Calculated properties

When Nb2MoTe6 (C2/m, no. 12) is calculated with GAM (remark: doubtful), the average DOS within approximately ±0.2 eV of the Fermi level is 0.350 states/eV per atom.
We ran r2SCAN on the (11-20) surface plane of Mg4RhPd2Au (R-3m, no. 166) (8.9-Å-thick slab) and found that its E_vac − E_F is 4.18 eV.
When the (001) surface of Tl2CO3 (C2/m) (6.4 Å film) is calculated with r2SCAN+rVV10, the E_surf is 0.23 J/m2.
When the (10-10) surface plane of Fe3Co2Pt (P-3m1, no. 164) (10.5-Å-thick slab) is calculated with r2SCAN (remark: doubtful: the result may have an error that comes from the set-up or the analysis), the maximum spin magnetic moment on a single atom is 3.322 Bohr magnetons.
When La4Zn2In (R-3m, no. 166) is calculated with HSE03, the calculated VBM–CBM gap is 0.00 eV.
When the (110) surface plane of Co2Ni2GeSi3 (Fmm2, no. 42) (4.4-Å-thick slab) is calculated with LDA, the average DOS within approximately ±0.2 eV of the Fermi level is 0.857 states/eV per atom and the maximum spin magnetic moment on a single atom is 0.000 Bohr magnetons.
We ran rMS-RPBEl on substitutional manganese on the titanium site in TiTa6W (Pm-3, no. 200) (on 1 of 4 sublattice sites) (remark: doubtful: it includes the strain energy of another functional's geometry) and found that its substitutional energy is -0.12 eV.
We ran DD-RSH-CAM on a neutral yttrium-site vacancy (site 4 of 4) in Y4Sc3InN8 (R3m, no. 160) (48-atom simulation cell) (remark: doubtful: the moment doesn't fit the electron count, so bands are partly filled on this k-mesh) and found that its total spin magnetic moment of the cell is 2.556 Bohr magnetons and its maximum spin magnetic moment on a single atom is 0.512 Bohr magnetons.
When PtPd2In (P4/mmm, no. 123) is calculated with PET-OMat-S (machine-learned potential), the ΔE_f is -0.43 eV/atom.
We ran r2SCAN+SOC on a neutral Au vacancy in Pd5Au2Ag (Pbam) (32-atom cell) and found that its average DOS within approximately ±0.4 eV of the Fermi level is 1.028 states/eV per atom.
When the (110) surface plane of RhPt (I41/amd, no. 141) (5.4-Å-thick slab) is calculated with rev-vdW-DF2 (remark: doubtful: it includes the strain energy of another functional's geometry), the E_surf is 2.66 J/m2.
We ran LDA on Ir2Sn3 (C2/c, no. 15) and found that its calculated VBM–CBM gap is 0.00 eV.
When Ir2Ni3 (R-3m) is calculated with PBEsol, the incompressibility is 280 GPa.
When the (010) surface of SnSiGe2 (Pmc21) (14.2 Å film, hydrogen-capped) is calculated with HISS, the calculated VBM–CBM gap is 1.12 eV.
When ordered Ba0.375Sr0.625S (Amm2, no. 38) is calculated with PBEsol, the ΔE_f is -2.07 eV/atom.
We ran HSE03 on the (010) surface plane of R-Nb2O5 (7.6-Å-thick slab) (remark: doubtful: it includes the strain energy of another functional's geometry) and found that its E_surf is 0.69 J/m2.